DFT results

Within PBEsol, Ba3As2P4N8O6 (P-1) is found to have a modulus of rigidity (Hill average) of 46.54 GPa, a Hill-averaged Young's modulus of 117.3 GPa, a maximum zone-centre vibrational frequency of the computational cell of 1152 cm-1, a Ba3P6N8O6–Ba3As6N8O6 mixing energy (P-3 endmembers as reference) of -1.074 meV/atom, a Poisson's ratio (Voigt–Reuss–Hill average) of 0.260 and a longitudinal wave speed cL in a polycrystal of 5.490 km/s.

Ga4PAsSb2 (Pmm2) was studied in PBEsol, where its modulus of rigidity (Hill average) equals 37.07 GPa, its Hill-averaged Young's modulus equals 92.86 GPa, its Poisson's ratio (Voigt–Reuss–Hill average) equals 0.252, its Vickers hardness (empirical model) equals 5.598 GPa and its longitudinal wave speed cL in a polycrystal equals 4.610 km/s.

Within PET-OMAD-S (machine-learned potential), Na2BaSrBi2 (P-4m2) is found to have a modulus of rigidity (Hill average) of 7.51 GPa, a Hill-averaged Young's modulus of 19.81 GPa, a single-crystal elastic constant C11 of 26.69 GPa, a single-crystal elastic constant C12 of 16.29 GPa, a single-crystal elastic constant C13 of 11.75 GPa and a single-crystal elastic constant C33 of 30.48 GPa.

Within PBEsol, ZnC4H4Se3S (P1) is found to have a modulus of rigidity (Hill average) of 8.45 GPa, a Hill-averaged Young's modulus of 21.64 GPa, a maximum zone-centre vibrational frequency of the computational cell of 2942 cm-1, a ZnC4H4S4–ZnC4H4Se4 mixing energy (C2 endmembers as reference) of 1.813 meV/atom, a Poisson's ratio (Voigt–Reuss–Hill average) of 0.280 and a longitudinal wave speed cL in a polycrystal of 3.155 km/s.

Within SevenNet-0 (machine-learned potential), Sr2RuInO6 (Fm-3m) (remark: not the ground state) is found to have a modulus of rigidity (Hill average) of 53.26 GPa, a Hill-averaged Young's modulus of 143.1 GPa, a single-crystal elastic constant C11 of 241.1 GPa, a single-crystal elastic constant C12 of 108.0 GPa, a single-crystal elastic constant C44 of 45.87 GPa and a Poisson's ratio (Voigt–Reuss–Hill average) of 0.343.

Within PET-MAD-S 1.6 (machine-learned potential), CsScCdBr6 (P312) is found to have a modulus of rigidity (Hill average) of 6.03 GPa, a Hill-averaged Young's modulus of 16.21 GPa, a single-crystal elastic constant C11 of 29.22 GPa, a single-crystal elastic constant C12 of 13.97 GPa, a single-crystal elastic constant C13 of 12.79 GPa and a single-crystal elastic constant C33 of 21.10 GPa.

CdZn4STe4 (Imm2) was studied in MACE-MPA-0 (machine-learned potential), where its modulus of rigidity (Hill average) equals 20.35 GPa, its Hill-averaged Young's modulus equals 53.29 GPa, its Poisson's ratio (Voigt–Reuss–Hill average) equals 0.309, its longitudinal wave speed cL in a polycrystal equals 3.743 km/s, its shear sound speed (polycrystalline) equals 1.968 km/s and its Debye temperature derived from elastic moduli equals 213.4 K.

Ti3Zn (Pm-3n) was studied in HSE06, where its modulus of rigidity (Hill average) equals 76.98 GPa, its Hill-averaged Young's modulus equals 190.6 GPa, its single-crystal elastic constant C11 equals 244.0 GPa, its single-crystal elastic constant C12 equals 59.78 GPa, its single-crystal elastic constant C44 equals 68.28 GPa and its Poisson's ratio (Voigt–Reuss–Hill average) equals 0.238.

Within SevenNet-0 (machine-learned potential), Li2PbSe3 (Imm2) (remark: doubtful: it relaxed to a cell whose proportions differ from the given one's by over 8%) is found to have a modulus of rigidity (Hill average) of 6.02 GPa, a Hill-averaged Young's modulus of 16.88 GPa, a Poisson's ratio (Voigt–Reuss–Hill average) of 0.403, a longitudinal wave speed cL in a polycrystal of 2.773 km/s, a shear sound speed (polycrystalline) of 1.117 km/s and a Debye temperature derived from elastic moduli of 126.7 K.

Within r2SCAN, PdPtAl4 (P4/mmm) is found to have a modulus of rigidity (Hill average) of 36.54 GPa, a Hill-averaged Young's modulus of 100.4 GPa, a maximum zone-centre vibrational frequency of the computational cell of 322.2 cm-1, a PdAl2–PtAl2 mixing energy (Fm-3m endmembers as reference) of 2.020 meV/atom, a Poisson's ratio (Voigt–Reuss–Hill average) of 0.373 and a longitudinal wave speed cL in a polycrystal of 5.226 km/s.

CrAl4 (Im-3m) was studied in PBEsol, where its modulus of rigidity (Hill average) equals 69.31 GPa, its Hill-averaged Young's modulus equals 166.7 GPa, its single-crystal elastic constant C11 equals 201.7 GPa, its single-crystal elastic constant C12 equals 39.42 GPa, its single-crystal elastic constant C44 equals 62.37 GPa and its maximum zone-centre vibrational frequency of the computational cell equals 423.4 cm-1.

Within MACE-MPA-0 (machine-learned potential), Ba2Ga2TaNbO10 (P-1) is found to have a modulus of rigidity (Hill average) of 42.86 GPa, a Hill-averaged Young's modulus of 114.1 GPa, a maximum zone-centre vibrational frequency of the computational cell of 841.3 cm-1, a Poisson's ratio (Voigt–Reuss–Hill average) of 0.332, a longitudinal wave speed cL in a polycrystal of 5.395 km/s and a shear sound speed (polycrystalline) of 2.708 km/s.

K2AuBi (Cmcm) was studied in PET-OMAD-S (machine-learned potential), where its modulus of rigidity (Hill average) equals 6.74 GPa, its Hill-averaged Young's modulus equals 17.71 GPa, its Poisson's ratio (Voigt–Reuss–Hill average) equals 0.314, its longitudinal wave speed cL in a polycrystal equals 2.057 km/s, its shear sound speed (polycrystalline) equals 1.071 km/s and its Debye temperature derived from elastic moduli equals 109.9 K.

Within MACE-MPA-0+D3(BJ) (machine-learned potential), Cs2CuAuO4 (Amm2) (remark: doubtful: it relaxed to a cell whose proportions differ from the given one's by over 8%) is found to have a modulus of rigidity (Hill average) of 14.18 GPa, a Hill-averaged Young's modulus of 37.29 GPa, a Poisson's ratio (Voigt–Reuss–Hill average) of 0.315, a longitudinal wave speed cL in a polycrystal of 3.119 km/s, a shear sound speed (polycrystalline) of 1.622 km/s and a Debye temperature derived from elastic moduli of 190.8 K.

Within PET-OMat-S (machine-learned potential), ZrMo2SiC4 (P3m1) is found to have a modulus of rigidity (Hill average) of 72.68 GPa, a Hill-averaged Young's modulus of 192.9 GPa, a single-crystal elastic constant C11 of 322.9 GPa, a single-crystal elastic constant C12 of 185.1 GPa, a single-crystal elastic constant C13 of 110.2 GPa and a single-crystal elastic constant C33 of 253.8 GPa.

K2TeS2 (Cmc21) was studied in PET-OMat-S (machine-learned potential), where its modulus of rigidity (Hill average) equals 5.77 GPa, its Hill-averaged Young's modulus equals 15.41 GPa, its Poisson's ratio (Voigt–Reuss–Hill average) equals 0.334, its longitudinal wave speed cL in a polycrystal equals 2.814 km/s, its shear sound speed (polycrystalline) equals 1.404 km/s and its Debye temperature derived from elastic moduli equals 149.9 K.

BaB2C2 (I4/mcm) was studied in PET-OMAD-S (machine-learned potential), where its modulus of rigidity (Hill average) equals 84.38 GPa, its Hill-averaged Young's modulus equals 206.8 GPa, its single-crystal elastic constant C11 equals 318.1 GPa, its single-crystal elastic constant C12 equals 152.2 GPa, its single-crystal elastic constant C13 equals 34.60 GPa and its single-crystal elastic constant C33 equals 163.4 GPa.

Within PET-OMAD-S (machine-learned potential), Ge3Pb5 (P-43m) is found to have a modulus of rigidity (Hill average) of 11.67 GPa, a Hill-averaged Young's modulus of 31.69 GPa, a single-crystal elastic constant C11 of 47.82 GPa, a single-crystal elastic constant C12 of 31.61 GPa, a single-crystal elastic constant C44 of 14.91 GPa and a Poisson's ratio (Voigt–Reuss–Hill average) of 0.357.

Rb4TeSeS4 (Cm) was studied in PBEsol, where its modulus of rigidity (Hill average) equals 10.97 GPa, its Hill-averaged Young's modulus equals 27.32 GPa, its Poisson's ratio (Voigt–Reuss–Hill average) equals 0.245, its longitudinal wave speed cL in a polycrystal equals 2.956 km/s and its shear sound speed (polycrystalline) equals 1.717 km/s.

In4AlN2Sb3 (R3m) was studied in SevenNet-l3i5 (machine-learned potential), where its modulus of rigidity (Hill average) equals 10.94 GPa, its Hill-averaged Young's modulus equals 30.51 GPa, its single-crystal elastic constant C11 equals 56.11 GPa, its single-crystal elastic constant C12 equals 41.25 GPa, its single-crystal elastic constant C13 equals 39.51 GPa and its single-crystal elastic constant C33 equals 91.84 GPa.

Within PBEsol, Cs2RbTlF4 (P2/m) is found to have a modulus of rigidity (Hill average) of 11.94 GPa, a Hill-averaged Young's modulus of 31.55 GPa, a Poisson's ratio (Voigt–Reuss–Hill average) of 0.321, a longitudinal wave speed cL in a polycrystal of 2.871 km/s and a shear sound speed (polycrystalline) of 1.474 km/s.

SrNiTeO6 (P312) was studied in SevenNet-0+D3(BJ) (machine-learned potential), where its modulus of rigidity (Hill average) equals 33.93 GPa, its Hill-averaged Young's modulus equals 90.29 GPa, its single-crystal elastic constant C11 equals 167.3 GPa, its single-crystal elastic constant C12 equals 90.91 GPa, its single-crystal elastic constant C13 equals 57.67 GPa and its single-crystal elastic constant C33 equals 98.80 GPa.

magnesium germanium nitride (Cm) was studied in PBEsol, where its modulus of rigidity (Hill average) equals 78.51 GPa, its Hill-averaged Young's modulus equals 201.0 GPa, its Poisson's ratio (Voigt–Reuss–Hill average) equals 0.280, its longitudinal wave speed cL in a polycrystal equals 7.653 km/s and its shear sound speed (polycrystalline) equals 4.232 km/s.

Al3P2As (P-4m2) was studied in PET-OMat-S+D3(BJ) (machine-learned potential), where its modulus of rigidity (Hill average) equals 43.86 GPa, its Hill-averaged Young's modulus equals 111.9 GPa, its single-crystal elastic constant C11 equals 151.2 GPa, its single-crystal elastic constant C12 equals 35.27 GPa, its single-crystal elastic constant C13 equals 63.74 GPa and its single-crystal elastic constant C33 equals 121.3 GPa.